crystal	space group	method	calculated band gap [eV]
Pt7SnSb2	I4/mmm	DFT (r2SCAN)	0.00
RbCoTeO6	P312	hybrid DFT (HSE06)	2.22
K<sub>4</sub>Ac<sub>3</sub>BiO<sub>8</sub> (potassium actinium bismuth oxide)	R-3m	hybrid DFT (HSE06)	4.43
Hf3O3N2	Cm	hybrid DFT (HSE06)	4.55